Computed values

* Fe7Pt3Ni2 (space group P2/m): LDA mean density of states in a window of roughly ±0.4 eV centred on E$_F$ 1.028 states/eV per atom, spin polarisation in the vicinity of the Fermi level -30.93 %, maximum local spin moment 2.671 μB
* Mn-Fe compound Mn$_2$Fe$_5$ (space group #2): MEAM (force field) bulk modulus 155 GPa
* Fe-Co compound Fe$_2$Co$_3$ (space group #139), iridium at the cobalt position (8-fold site), site fraction 1/15: r²SCAN mean density of states in a window of roughly ±0.4 eV centred on E$_F$ 0.466 states/eV per atom, spin polarisation in the vicinity of the Fermi level -38.99 %, total magnetic moment per cell 55.95 μB, maximum local spin moment 3.068 μB
* SiSbTe3 (space group R-3), 2D sheet, 1 layer: optPBE-vdW CBM depth below vacuum 4.2 eV
* CoPtCu12 (space group R-3): HSE06 (remark: not the ground state) V/N 12 Å^3/atom
* Ge5Si (space group C2), neutral Si vacancy, 48-atom cell, Si-rich: PBEsol ΔE$_f$ 1.8 eV
* Pt2AuAg3 (space group P-3m1), (0001) surface, 14.1 Å film: HSE06 computed band gap E$_g$ 0.0 eV
* NiPt (space group P3m1), (11-20) surface, 6.7 Å film: HSE06 (remark: doubtful: it includes the strain energy of another functional's geometry) surface energy σ 1.9 J/m2
* BaGaAlTe4 (space group P4/nbm), (100) surface, 12.6 Å film: HSE06 CBM depth below vacuum 3.7 eV
* InB2NSb2 (space group Cm): PBEsol V/N 17 Å^3/atom
* Sr-Ir-Rh compound Sr$_2$Ir$_3$Rh (space group #166): PET-MAD-S 1.6 (machine-learned potential) E$_{form}$ -0.3 eV per atom
* Ge$_{11}$Si (space group #5), neutral germanium vacancy (site 4 of 6), supercell of 48 atoms, under silicon-rich conditions: vdW-DF3-opt1 (remark: doubtful: it includes the strain energy of another functional's geometry) ΔE$_f$ 2.0 eV
* Ag-Cu compound Ag$_2$Cu$_7$ (space group #139), (110) face, d$_{slab}$ = 7.7 Å: r2SCAN+SOC mean density of states in a window of roughly ±0.2 eV centred on E$_F$ 0.300 states/eV per atom
* Mg-Pd-Ag compound MgPd$_2$Ag (space group #123), neutral antisite silver on the magnesium sublattice, 32-atom simulation cell, with respect to the elemental phases: r²SCAN ΔE$_f$ 1.6 eV
* hafnium copper silicide HfCuSi$_2$ (space group #129), (100) face, d$_{slab}$ = 5.5 Å: r²SCAN surface energy σ 2.1 J/m2
* Sc-Fe-Al compound Sc$_4$FeAl$_3$ (space group #123), (110) face, d$_{slab}$ = 9.1 Å: r²SCAN magnetic moment 0.1 μB per atom
* Mg$_2$BaAs$_2$O$_8$ (space group #148), molybdenum at the arsenic position, site fraction 1/8: r²SCAN lattice constant a 5.032 Å, cell length c 23.27 Å, average distance from the impurity site to the 4 nearest atoms 1.834 Å, ΔV$_{atom}$/V$_{atom}$ 0.531 %
* iron nitride Fe$_3$N$_2$ (space group #62): SevenNet-l3i5 (machine-learned potential) E$_{form}$ 0.0 eV per atom
* Hf3Co2Zn3 (space group P-62m): r²SCAN lattice constant a 6.751 Å, cell length c 3.246 Å, density 11.01 g/cm³, average distance from each atom to its closest neighbor 2.616 Å, minimum interatomic distance 2.589 Å
* iridium silicide Ir$_3$Si (space group #140), magnesium at the iridium position (13-fold site), site fraction 1/24: PBEsol mean density of states in a window of roughly ±0.4 eV centred on E$_F$ 0.574 states/eV per atom
* ordered Sn$_{0.125}$Ge$_{0.75}$Si$_{0.125}$ (space group #8): r²SCAN mean density of states in a window of roughly ±0.4 eV centred on E$_F$ 0.044 states/eV per atom
* NpIr2Si2 (space group P4/nmm), Zn substituting for Si (5-fold site), 12.5% Zn: PBEsol (remark: not the ground state) mean density of states in a window of roughly ±0.4 eV centred on E$_F$ 1.616 states/eV per atom, spin polarisation in the vicinity of the Fermi level 67.30 %, total magnetic moment per cell 14.18 μB, maximum local spin moment 3.398 μB
* Na2LiBa3SbBi2 (space group Amm2): WC V/N 35 Å^3/atom
* Pt5Al (space group P-62m), neutral H interstitial, 36-atom cell, Al-rich: HSE06 (remark: doubtful: it includes the strain energy of another functional's geometry) ΔE$_f$ 0.5 eV